{"compound": "tetragonal Mg4PbP2Bi2", "space_group": "P4/mmm, no. 123", "method": "LDA", "remark": "doubtful: the average over energy may be far from the value at the Fermi level itself, and can even change the other way", "N(E) within ~0.2 eV of E_F [states/eV per atom]": 0.621}